{"formula": "hexagonal Zr5CuSb3", "sg": "P63/mcm, #193", "case": "neutral Sb-on-Cu antisite defect, vs. pure elements, 36 atoms/cell", "xc": "DFT (PBEsol)", "defect formation energy [eV]": -0.57}
{"formula": "(001) orthorhombic ZrGe3 surface", "sg": "Cmcm, #63", "case": "film thickness 5.7 Å", "xc": "HISS", "remark": "doubtful: it includes the strain energy of another functional's geometry", "surface energy [J/m^2]": 1.26}
{"formula": "antifluorite Mg2Ge", "sg": "Fm-3m", "case": "S substituting for Ge, 12.5% S", "xc": "hybrid DFT (HSE06)", "remark": "doubtful", "total spin moment per cell [μ_B]": 0.000}
{"formula": "hexagonal CaPd3Al2", "sg": "P6/mmm, #191", "xc": "DFT (r2SCAN)", "volume [Å³ per atom]": 17.7}
{"formula": "(110) tetragonal Mg3La4Y surface", "sg": "P4/mmm, #123", "case": "film thickness 10.9 Å", "xc": "DFT (PBEsol)", "DOS near EF (about ±0.2 eV) [states/eV per atom]": 1.388}
{"formula": "Cs2MnCl6", "sg": "Fm-3m", "xc": "DFT (PBEsol)", "largest atomic spin magnetic moment [μ_B]": 2.783}
{"formula": "hexagonal FeCo9", "sg": "P-6m2, #187", "case": "C-on-Co substitution (site 2 of 5), C doping level: 2.78%", "xc": "DFT (PBEsol)", "a-axis lattice constant [Å]": 2.448, "unit-cell edge length c [Å]": 19.97, "average distance from the impurity site to the 12 nearest atoms [Å]": 2.508, "atomic volume change ΔΩ/Ω0 [%]": -0.341}
{"formula": "(10-10) hexagonal Zr3RhNi2Ga3 surface", "sg": "P-62m, #189", "case": "film thickness 6.0 Å", "xc": "r2SCAN+rVV10", "surface energy [J/m^2]": 2.57}
{"formula": "(100) orthorhombic Ti2VO6 surface", "sg": "Pnnm, #58", "case": "film thickness 9.3 Å", "xc": "hybrid DFT (HSE06)", "largest atomic spin magnetic moment [μ_B]": 1.532}
{"formula": "tetragonal CsKS", "sg": "P4/nmm, #129", "xc": "DFT (r2SCAN)", "a-axis lattice constant [Å]": 5.123, "unit-cell edge length c [Å]": 8.241}
{"formula": "La2Ir2Ga3", "sg": "C2/m", "xc": "PET-OMAD-S (machine-learned potential)", "volume [Å³ per atom]": 20.1}
{"formula": "ScZrRh2", "sg": "Fm-3m", "xc": "DFT (PBEsol)", "B0 [GPa]": 167}
{"formula": "orthorhombic Hf2Pt3Ni3", "sg": "Pmmm, #47", "xc": "DFT (r2SCAN)", "volume [Å³ per atom]": 14.4}
{"formula": "(001) monoclinic CoCrP2 surface", "sg": "P21/m, #11", "case": "film thickness 11.6 Å", "xc": "DFT (LDA)", "workfunction [eV]": 5.42}
{"formula": "rhombohedral CdCl2 (cadmium dichloride)", "sg": "R-3m, #166", "case": "nanosheet, number of layers: 2", "xc": "PET-MAD-S 1.6+D3(BJ) (machine-learned potential)", "cleavage energy Ecl [J/m^2]": 0.23}
{"formula": "orthorhombic Mg2Cd4SeTe5", "sg": "Pmm2, #25", "case": "neutral Mg monovacancy (site 1 of 2), vs. pure elements, 24 atoms/cell", "xc": "DFT (PBEsol)", "remark": "doubtful", "defect formation energy [eV]": 3.65}
{"formula": "trigonal Mg3Cd3STe5", "sg": "P3m1, #156", "case": "neutral S monovacancy, vs. pure elements, 48 atoms/cell", "xc": "DFT (PBEsol)", "defect formation energy [eV]": 2.46}
{"formula": "orthorhombic TiTaNi2Si2", "sg": "Amm2, #38", "xc": "optB86b-vdW", "DOS near EF (about ±0.4 eV) [states/eV per atom]": 0.651}
{"formula": "monoclinic In3BNP3", "sg": "Cm, #8", "xc": "TPSS", "remark": "doubtful: the gap is so narrow that the bands may be inverted", "electron band mass [m_0]": 0.13}
{"formula": "(11-20) hexagonal Ba3SnN surface", "sg": "P63/mmc, #194", "case": "film thickness 11.3 Å", "xc": "hybrid DFT (HSE06)", "DOS near EF (about ±0.2 eV) [states/eV per atom]": 0.590}
{"formula": "(10-10) hexagonal La6In2Sb surface", "sg": "P-62m, #189", "case": "film thickness 7.5 Å", "xc": "DFT (LDA)", "workfunction [eV]": 3.27}
{"formula": "HgSnBi2", "case": "thin film exposing the (11-20) face, ~9 Å slab cut parallel to {110} of the cubic parent structure, with Zn occupying the outermost Hg sites", "xc": "hybrid DFT (HSE06)", "remark": "doubtful", "DOS near EF (about ±0.2 eV) [states/eV per atom]": 0.450}
{"formula": "thortveitite-type In2Ge2O7", "sg": "C2/m", "case": "Se substituting for Ge, 1 in 8", "xc": "DFT (r2SCAN)", "b-axis length [Å]": 8.841, "unit-cell edge length c [Å]": 5.009, "average distance from the impurity site to the 4 nearest atoms [Å]": 1.854, "atomic volume change ΔΩ/Ω0 [%]": 0.116}
{"formula": "monoclinic Hf2MoO6", "sg": "C2/m, #12", "case": "vanadium-on-Hf substitution, V doping level: 25%", "xc": "DFT (PBEsol)", "remark": "doubtful: the moment doesn't fit the electron count, so bands are partly filled on this k-mesh", "total spin moment per cell [μ_B]": 4.875, "largest atomic spin magnetic moment [μ_B]": 1.397}